Simulation summary

Task: estimate the r²SCAN result for the (100) surface of CaPdAuGa2 in P4/nmm (6.3 Å film).
Answer: workfunction 3.75 eV

Task: estimate the HSE06+D3(BJ) result for a sheet of Mo4ReS9Te in Cm (1 layer) (remark: doubtful: this k-mesh is coarse for a metal).
Answer: workfunction 3.93 eV

Task: estimate the EV93 result for a (110) film of Rh8Pt (about 11 Å thick ({100} on the underlying cubic axes), with Ir for the outermost Rh).
Answer: workfunction 4.99 eV

Task: estimate the PBEsol result for a V₄Rh(010) slab in C2/m (t_film = 4.1 Å).
Answer: workfunction 4.60 eV